Calculated properties

orthorhombic ordered W$_{0.5}$Mo$_{0.5}$ (Cmm2, no. 35), +3% equibiaxial strain in (001) | PET-OMat-S (machine-learned potential) | strain-induced change in total energy 38.19 meV atom⁻¹ | mean in-plane normal stress in the tension-positive convention 12.08 GPa
MoPd8 (I4/mmm), +1.5% biaxial strain in the (001) plane, other dimensions held | MACE-MPA-0 (machine-learned potential) | strain-induced change in total energy 7.491 meV atom⁻¹ | mean in-plane normal stress in the tension-positive convention 4.983 GPa
orthorhombic MoTa$_3$W$_2$ (Cmmm, no. 65), -1% equibiaxial strain in (100) | EAM (force field) | strain-induced change in total energy 4.313 meV atom⁻¹ | mean in-plane normal stress in the tension-positive convention -4.193 GPa
zeta-FeZn$_{13}$, +2.4% equibiaxial strain in (001) | PET-OMat-S (machine-learned potential) | strain-induced change in total energy 6.396 meV atom⁻¹ | mean in-plane normal stress in the tension-positive convention 2.794 GPa
rhombohedral CdHg$_3$Te$_7$Zn$_3$ (R3m, no. 160), -2.4% equibiaxial strain in (0001) | SevenNet-l3i5 (machine-learned potential) | strain-induced change in total energy 8.868 meV atom⁻¹ | mean in-plane normal stress in the tension-positive convention -1.804 GPa
trigonal Cd$_4$Hg$_2$S$_3$Se$_3$ (P3m1, no. 156), +1.6% biaxial (0001) strain at constant perpendicular cell length | PET-MAD-S 1.6 (machine-learned potential) | strain-induced change in total energy 5.034 meV atom⁻¹ | mean in-plane normal stress in the tension-positive convention 1.784 GPa
ZrSiS (P4/nmm), -3% biaxial strain in the (110) plane | PET-OMat-S+D3(BJ) (machine-learned potential) | strain-induced change in total energy 33.24 meV atom⁻¹ | mean in-plane normal stress in the tension-positive convention -11.60 GPa
monoclinic ordered Ge$_{0.5}$Sn$_{0.5}$S$_{0.25}$Te$_{0.625}$Se$_{0.125}$ (P2/m, no. 10), +3% biaxial (001) strain at constant perpendicular cell length | PBEsol | strain-induced change in total energy 16.16 meV atom⁻¹ | mean in-plane normal stress in the tension-positive convention 3.252 GPa
orthorhombic Ni$_4$Pd$_5$ (Immm, no. 71), ε_[100] = -1%, uniaxial | SevenNet-0 (machine-learned potential) | strain-induced change in total energy 0.496 meV atom⁻¹ | uniaxial tensile stress (negative in compression) -1.208 GPa
orthorhombic CuLa$_3$ (Pnma, no. 62), +1.5% equibiaxial strain in (001) | PET-MAD-S 1.6 (machine-learned potential) | strain-induced change in total energy 1.943 meV atom⁻¹ | mean in-plane normal stress in the tension-positive convention 0.692 GPa
BaMgIn3 (I-4m2), +1.5% uniaxial strain along [100] | SevenNet-0 (machine-learned potential) | strain-induced change in total energy 0.706 meV atom⁻¹ | uniaxial tensile stress (negative in compression) 0.459 GPa
orthorhombic Al$_8$NbNi$_2$ (Immm, no. 71), +4.5% equibiaxial strain in (100) | r2SCAN | strain-induced change in total energy 34.10 meV atom⁻¹ | mean in-plane normal stress in the tension-positive convention 7.732 GPa
Pd6NiAg (P4/mmm), +1% uniaxial strain along [001] | EAM (force field) | strain-induced change in total energy 0.350 meV atom⁻¹ | uniaxial tensile stress (negative in compression) 0.772 GPa
monoclinic N$_2$O$_8$SrTi (C2/c, no. 15), -3.6% biaxial (100) strain at constant perpendicular cell length | CHGNet 0.3.0+D3(BJ) (machine-learned potential) | strain-induced change in total energy 18.76 meV atom⁻¹ | mean in-plane normal stress in the tension-positive convention -7.832 GPa
rhombohedral ordered AlAs$_{0.75}$Sb$_{0.25}$ (R3m, no. 160), ε_[0001] = +1%, uniaxial | PET-OMat-S (machine-learned potential) | strain-induced change in total energy 0.882 meV atom⁻¹ | uniaxial tensile stress (negative in compression) 1.131 GPa
Fe5CoNi2 (I4/mmm), +2% biaxial strain in the (001) plane, other dimensions held | MEAM (force field) | strain-induced change in total energy 10.96 meV atom⁻¹ | mean in-plane normal stress in the tension-positive convention 7.185 GPa
orthorhombic AlIr$_6$Zn$_5$ (Immm, no. 71), +2% strain along the [100] axis, no transverse cell relaxation | SevenNet-0 (machine-learned potential) | strain-induced change in total energy 5.030 meV atom⁻¹ | uniaxial tensile stress (negative in compression) 5.626 GPa
monoclinic PdSc$_2$Si$_2$ (C2/m, no. 12), ε_[001] = +1.2%, uniaxial | PBEsol | strain-induced change in total energy 1.199 meV atom⁻¹ | uniaxial tensile stress (negative in compression) 1.900 GPa
ZrAl3-type Pd3In (I4/mmm), +0.5% biaxial strain in the (001) plane | PBEsol | strain-induced change in total energy 0.268 meV atom⁻¹ | mean in-plane normal stress in the tension-positive convention 0.578 GPa
rhombohedral CaO$_8$Rb$_2$Se$_2$ (R$\bar{3}$m, no. 166), -2.25% equibiaxial strain in (0001) | PBEsol | strain-induced change in total energy 5.254 meV atom⁻¹ | mean in-plane normal stress in the tension-positive convention -2.253 GPa
rhombohedral CuInO$_6$Si$_2$ (R3, no. 146), +1% biaxial (0001) strain at constant perpendicular cell length | PBEsol | strain-induced change in total energy 2.839 meV atom⁻¹ | mean in-plane normal stress in the tension-positive convention 5.075 GPa
Hg4Zn4SeSTe6 (P1), +3.6% biaxial strain in the (001) plane, other dimensions held | Stillinger-Weber (force field) | strain-induced change in total energy 26.96 meV atom⁻¹ | mean in-plane normal stress in the tension-positive convention 3.872 GPa
Cu10AlIn (P-62m), -1% biaxial strain in the (0001) plane | PET-OMat-S (machine-learned potential) | strain-induced change in total energy 1.904 meV atom⁻¹ | mean in-plane normal stress in the tension-positive convention -2.447 GPa
brookite (O$_2$Ti), +1.12% [001]/[010] shear strain | PET-OMAD-S (machine-learned potential) | strain-induced change in total energy 0.306 meV atom⁻¹ | shear stress component 0.867 GPa
orthorhombic AuInSr (Pnma, no. 62), +0.75% equibiaxial strain in (001) | PET-OMat-S (machine-learned potential) | strain-induced change in total energy 0.470 meV atom⁻¹ | mean in-plane normal stress in the tension-positive convention 0.344 GPa
stannite Cu2ZnGeSe4 (I-42m), +2% uniaxial strain along [110] | PBEsol | strain-induced change in total energy 1.962 meV atom⁻¹ | uniaxial tensile stress (negative in compression) 1.473 GPa
cubic CHfRu$_3$ (Pm$\bar{3}$m, no. 221), +1.6% equibiaxial strain in (110) | SevenNet-l3i5 (machine-learned potential) | strain-induced change in total energy 6.889 meV atom⁻¹ | mean in-plane normal stress in the tension-positive convention 5.053 GPa
orthorhombic As$_3$GaIn$_5$Sb$_3$ (Pmm2, no. 25), ε_[100] = +1.2%, uniaxial | PET-OMat-S (machine-learned potential) | strain-induced change in total energy 0.831 meV atom⁻¹ | uniaxial tensile stress (negative in compression) 0.694 GPa
WMo2S2Se2Te2 (P3m1), -3% biaxial strain in the (0001) plane | PET-OMat-S+D3(BJ) (machine-learned potential) | strain-induced change in total energy 27.19 meV atom⁻¹ | mean in-plane normal stress in the tension-positive convention -7.116 GPa
Bi2AlS4I (C2/m, No. 12), (001)-plane biaxial strain: -1% | PET-MAD-S 1.6 (machine-learned potential) | strain-induced change in total energy 1.346 meV atom⁻¹ | mean in-plane normal stress in the tension-positive convention -0.830 GPa
orthorhombic BrF$_3$PdTl$_2$ (Amm2, no. 38), +2.25% [001]/[100] shear strain | r2SCAN | strain-induced change in total energy 0.270 meV atom⁻¹ | shear stress component 0.167 GPa
tellurite (O$_2$Te), -1.5% equibiaxial strain in (001) | rev-vdW-DF2 | strain-induced change in total energy 1.899 meV atom⁻¹ | mean in-plane normal stress in the tension-positive convention -1.224 GPa